First-principles data

[r²SCAN with spin–orbit coupling] Ag2SiTe2Se (Cmc2_1), free carriers (electrons) (remark: The undoped crystal's own electrons and holes change the coefficient by 10 μV/K or more up to 10¹⁸ per cm³ at 900 K, and the second set's often at heavier doping and lower temperature too. Those values hang on the gap, and on giving electrons and holes the same relaxation time. r2SCAN usually makes a gap too narrow. HSE06 gives these bands a gap of 1.03 eV): peak τ-scaled power factor σS²/τ at room temperature under the constraint abs(S) ≥ 100 μV K⁻¹ = 1.6 ×10¹⁰ W/(m K² s)
[HSE06 with spin–orbit coupling] trigonal potassium lithium sulphate, free carriers (electrons): maximum PF/τ at room temperature = 3.2 ×10¹⁰ W/(m K² s), maximum PF/τ at 600 K = 9.1 ×10¹⁰ W/(m K² s), maximum PF/τ at 900 K = 16 ×10¹⁰ W/(m K² s)
[HSE06 with spin–orbit coupling] MgIn2SnAs4 (I-42m), free carriers (electrons): maximum PF/τ at room temperature = 0.96 ×10¹⁰ W/(m K² s), maximum PF/τ at 600 K = 2.6 ×10¹⁰ W/(m K² s), maximum PF/τ at 900 K = 4.8 ×10¹⁰ W/(m K² s)
[HSE06 with spin–orbit coupling] Cu2CdGeTeS3 (Cm), free carriers (electrons): maximum PF/τ at room temperature = 2.2 ×10¹⁰ W/(m K² s), maximum PF/τ at 600 K = 8.9 ×10¹⁰ W/(m K² s), maximum PF/τ at 900 K = 18 ×10¹⁰ W/(m K² s)
[r²SCAN with spin–orbit coupling] ScSb3Te6 (R-3m), free carriers (electrons) (remark: The undoped crystal's own electrons and holes change the coefficient by 10 μV/K or more up to 10¹⁸ per cm³ at 600 K and up to 10¹⁹ at 900 K, and the second set's often at heavier doping and lower temperature too. Those values hang on the gap, and on giving electrons and holes the same relaxation time. r2SCAN usually makes a gap too narrow. HSE06 gives these bands a gap of 0.87 eV): maximum PF/τ at room temperature = 9.7 ×10¹⁰ W/(m K² s), maximum PF/τ at 600 K = 22 ×10¹⁰ W/(m K² s), maximum PF/τ at 900 K = 33 ×10¹⁰ W/(m K² s)
[r²SCAN with spin–orbit coupling] InSbTe3 (R3m), hole-type charge carriers (remark: The undoped crystal's own electrons and holes change the coefficient by 10 μV/K or more up to 10¹⁹ per cm³ at 300 K, up to 10²⁰ at 600 K and up to 10²⁰ at 900 K, and the second set's often at heavier doping and lower temperature too. Those values, of which some even have their sign reversed, hang on the overlap, and on giving electrons and holes the same relaxation time. r2SCAN can close a real gap. HSE06 gives these bands a gap of 0.12 eV): maximum PF/τ at room temperature = 8.7 ×10¹⁰ W/(m K² s), maximum PF/τ at 600 K = 27 ×10¹⁰ W/(m K² s), maximum PF/τ at 900 K = 50 ×10¹⁰ W/(m K² s)
[DFT-HSE06] Ba2HoSbO6 (Fm-3m), holes: maximum PF/τ at room temperature = 34 ×10¹⁰ W/(m K² s), maximum PF/τ at 600 K = 59 ×10¹⁰ W/(m K² s), maximum PF/τ at 900 K = 71 ×10¹⁰ W/(m K² s)
[DFT-HSE06] TbCl2F (C2/c), hole-type charge carriers: maximum PF/τ at room temperature = 19 ×10¹⁰ W/(m K² s), maximum PF/τ at 600 K = 37 ×10¹⁰ W/(m K² s), maximum PF/τ at 900 K = 47 ×10¹⁰ W/(m K² s)
[r²SCAN with spin–orbit coupling] Ca3ZnO4 (Pmn2_1), hole-type charge carriers: maximum PF/τ at room temperature = 30 ×10¹⁰ W/(m K² s), maximum PF/τ at 600 K = 41 ×10¹⁰ W/(m K² s), maximum PF/τ at 900 K = 45 ×10¹⁰ W/(m K² s)
[HSE06 with spin–orbit coupling] Ca6PtO8 (Fm-3m), free carriers (electrons): maximum PF/τ at room temperature = 10 ×10¹⁰ W/(m K² s), maximum PF/τ at 600 K = 25 ×10¹⁰ W/(m K² s), maximum PF/τ at 900 K = 38 ×10¹⁰ W/(m K² s)
[r²SCAN with spin–orbit coupling] Sr4BiAsO (I4mm), free carriers (electrons): peak τ-scaled power factor σS²/τ at 600 K under the constraint abs(S) ≥ 100 μV K⁻¹ = 7.5 ×10¹⁰ W/(m K² s), peak τ-scaled power factor σS²/τ at 900 K under the constraint abs(S) ≥ 100 μV K⁻¹ = 17 ×10¹⁰ W/(m K² s)
[r²SCAN with spin–orbit coupling] L12 Pt3Pb (Pm-3m), holes (remark: The undoped crystal's own electrons and holes change the coefficient by 10 μV/K or more up to 10²¹ per cm³ at 300 K, up to 10²¹ at 600 K and up to 10²¹ at 900 K, and the second set's often at heavier doping and lower temperature too. Those values hang on the overlap, and on giving electrons and holes the same relaxation time. HSE06 gives these bands no gap): maximum PF/τ at room temperature = 6.8 ×10¹⁰ W/(m K² s), maximum PF/τ at 600 K = 14 ×10¹⁰ W/(m K² s), maximum PF/τ at 900 K = 12 ×10¹⁰ W/(m K² s)
[HSE06 with spin–orbit coupling] cadmium diphosphide (CdP2) (I4_122), free carriers (electrons): peak τ-scaled power factor σS²/τ at 600 K under the constraint abs(S) ≥ 100 μV K⁻¹ = 14 ×10¹⁰ W/(m K² s), peak τ-scaled power factor σS²/τ at 900 K under the constraint abs(S) ≥ 100 μV K⁻¹ = 32 ×10¹⁰ W/(m K² s)
[r²SCAN with spin–orbit coupling] strontianite (strontium carbonate) (Pnma), hole-type charge carriers: maximum PF/τ at room temperature = 18 ×10¹⁰ W/(m K² s), maximum PF/τ at 600 K = 30 ×10¹⁰ W/(m K² s), maximum PF/τ at 900 K = 36 ×10¹⁰ W/(m K² s)
[HSE06 with spin–orbit coupling] C10H8CdN2O4S (P-421m), holes: maximum PF/τ at room temperature = 8.2 ×10¹⁰ W/(m K² s), maximum PF/τ at 600 K = 12 ×10¹⁰ W/(m K² s), maximum PF/τ at 900 K = 13 ×10¹⁰ W/(m K² s)
[HSE06 with spin–orbit coupling] LaPdSbO6 (P-31c), hole-type charge carriers (remark: The holes are so heavy that they may hop rather than move in bands, which the calculation assumes): maximum PF/τ at room temperature = 15 ×10¹⁰ W/(m K² s), maximum PF/τ at 600 K = 19 ×10¹⁰ W/(m K² s), maximum PF/τ at 900 K = 20 ×10¹⁰ W/(m K² s)
[HSE06 with spin–orbit coupling] CaPdTe (P6_3/mmc), hole-type charge carriers: peak τ-scaled power factor σS²/τ at room temperature under the constraint abs(S) ≥ 100 μV K⁻¹ = 1.8 ×10¹⁰ W/(m K² s), peak τ-scaled power factor σS²/τ at 600 K under the constraint abs(S) ≥ 100 μV K⁻¹ = 9.8 ×10¹⁰ W/(m K² s), peak τ-scaled power factor σS²/τ at 900 K under the constraint abs(S) ≥ 100 μV K⁻¹ = 22 ×10¹⁰ W/(m K² s)
[r²SCAN with spin–orbit coupling] GaS2 (P-1), hole-type charge carriers (remark: The undoped crystal's own electrons and holes change the coefficient by 10 μV/K or more up to 10¹⁸ per cm³ at 900 K, and the second set's often at heavier doping and lower temperature too. Those values hang on the gap, and on giving electrons and holes the same relaxation time. r2SCAN usually makes a gap too narrow. HSE06 gives these bands a gap of 2.16 eV): maximum PF/τ at room temperature = 15 ×10¹⁰ W/(m K² s), maximum PF/τ at 600 K = 24 ×10¹⁰ W/(m K² s), maximum PF/τ at 900 K = 27 ×10¹⁰ W/(m K² s)
[HSE06 with spin–orbit coupling] tetragonal yttrium oxide fluoride (P4/nmm), free carriers (electrons): peak τ-scaled power factor σS²/τ at room temperature under the constraint abs(S) ≥ 100 μV K⁻¹ = 3.5 ×10¹⁰ W/(m K² s)
[r²SCAN with spin–orbit coupling] LiSmCu2P2 (P-3m1), free carriers (electrons) (remark: The undoped crystal's own electrons and holes change the coefficient by 10 μV/K or more up to 10²⁰ per cm³ at 300 K, up to 10²¹ at 600 K and up to 10²¹ at 900 K, and the second set's often at heavier doping and lower temperature too. Those values hang on the overlap, and on giving electrons and holes the same relaxation time. r2SCAN can close a real gap. In the DFT code and without spin-orbit coupling, HSE06 gives these bands no gap): maximum PF/τ at room temperature = 0.96 ×10¹⁰ W/(m K² s), maximum PF/τ at 600 K = 3.9 ×10¹⁰ W/(m K² s), maximum PF/τ at 900 K = 8.2 ×10¹⁰ W/(m K² s)
[r²SCAN with spin–orbit coupling] Ca3P4 (Fdd2), hole-type charge carriers (remark: The undoped crystal's own electrons and holes change the coefficient by 10 μV/K or more up to 10¹⁹ per cm³ at 900 K, and the second set's often at heavier doping and lower temperature too. Those values hang on the gap, and on giving electrons and holes the same relaxation time. r2SCAN usually makes a gap too narrow. HSE06 gives these bands a gap of 1.47 eV): maximum PF/τ at room temperature = 15 ×10¹⁰ W/(m K² s), maximum PF/τ at 600 K = 25 ×10¹⁰ W/(m K² s), maximum PF/τ at 900 K = 34 ×10¹⁰ W/(m K² s)
[HSE06 with spin–orbit coupling] MgZnSeS (P3m1), free carriers (electrons): maximum PF/τ at room temperature = 1.9 ×10¹⁰ W/(m K² s), maximum PF/τ at 600 K = 5.1 ×10¹⁰ W/(m K² s), maximum PF/τ at 900 K = 9.1 ×10¹⁰ W/(m K² s)
[HSE06 with spin–orbit coupling] BaYGe4N7 (P6_3mc), hole-type charge carriers: maximum PF/τ at room temperature = 20 ×10¹⁰ W/(m K² s), maximum PF/τ at 600 K = 30 ×10¹⁰ W/(m K² s), maximum PF/τ at 900 K = 37 ×10¹⁰ W/(m K² s)
[HSE06 with spin–orbit coupling] CuGa2AsTe2 (I-4m2), holes: peak τ-scaled power factor σS²/τ at room temperature under the constraint abs(S) ≥ 100 μV K⁻¹ = 5.0 ×10¹⁰ W/(m K² s), peak τ-scaled power factor σS²/τ at 600 K under the constraint abs(S) ≥ 100 μV K⁻¹ = 18 ×10¹⁰ W/(m K² s), peak τ-scaled power factor σS²/τ at 900 K under the constraint abs(S) ≥ 100 μV K⁻¹ = 40 ×10¹⁰ W/(m K² s)